First-principles data

rhombohedral AgAu<sub>2</sub>CuIn (space group R3m, #160) by PET-MAD-S 1.6 (machine-learned potential) => V/N 17.5 Å³/atom
monoclinic S<sub>2</sub>SnTe<sub>2</sub>Zr (space group Pm, #6), two-dimensional (2D) nanosheet, layer count 1 by LDA => DOS within ~0.2 eV of E<sub>F</sub> 0.250 states/eV per atom
monoclinic P<sub>4</sub>Rh<sub>7</sub>Sc<sub>3</sub> (space group C2/m, #12), neutral Sc vacancy (14-fold site), 28-site supercell by r²SCAN => average outward breathing displacement of the defect's nearest neighbours -0.016 Å, largest host-atom relaxation distance 0.087 Å
Co5GeSi4 (space group P4/m) by LDA (remark: doubtful: it includes the strain energy of another functional's geometry) => ΔH<sub>f</sub> -0.47 eV atom⁻¹
trigonal BaO<sub>8</sub>ScV<sub>2</sub> (space group P-3m1, #164) by PBEsol => DOS within ~0.4 eV of E<sub>F</sub> 0.643 states/eV per atom, spin polarization around the Fermi energy -28.07 %, highest spin magnetic moment among all atomic sites 0.115 μB
(110)-oriented tetragonal Ca<sub>4</sub>Sr<sub>3</sub>Zn surface (space group P4/mmm, #123), thickness t = 5.5 Å by LDA (remark: doubtful: it includes the strain energy of another functional's geometry) => E<sub>surf</sub> 0.66 J/m2
(100)-oriented monoclinic Cu<sub>5</sub>Pd<sub>7</sub> surface (space group C2/m, #12), thickness t = 3.6 Å by MEAM (force field) => E<sub>surf</sub> 1.60 J/m2
tetragonal SnTiZr (space group P4/nmm, #129), Na at the Zr position, substitution level 1/8 by PBEsol => DOS within ~0.4 eV of E<sub>F</sub> 0.986 states/eV per atom
Hf<sub>2</sub>Se<sub>4</sub>Te<sub>2</sub>Ti, neutral Te vacancy (next to 1 Hf and 2 Ti) in a sheet, 27-atom host supercell, chemical potentials taken from the elemental phases by MS-PBEl (remark: doubtful: it includes the strain energy of another functional's geometry) => E<sub>f</sub> 1.73 eV
A15 AuTa<sub>3</sub>, Ti at the Au position, substitution level 1/8 by PBEsol => energy of substitution -0.49 eV
(101)-oriented tetragonal AuIrSn<sub>4</sub> surface (space group P4/mmm, #123), thickness t = 7.5 Å by HSE06 => DOS within ~0.2 eV of E<sub>F</sub> 0.327 states/eV per atom
trigonal AsPdY (space group P31m, #157), Al at the As position (next to 3 Pd and 6 Y), substitution level 1/9 by r²SCAN => lattice constant a 7.091 Å, lattice constant c 4.028 Å, average distance from the dopant site to its 9 nearest neighbors 2.829 Å, relative variation of the volume per atom 0.935 %